Calculated properties

B₃P₂N, 2D sheet by WC (remark: doubtful: it includes the strain energy of another functional's geometry) => energy of mixing from BN and BP as such sheets 152.6 meV/atom
BiSbSe₂Te in No. 10 by r²SCAN+rVV10 (remark: doubtful: it includes the strain energy of another functional's geometry) => formation energy -0.27 eV per atom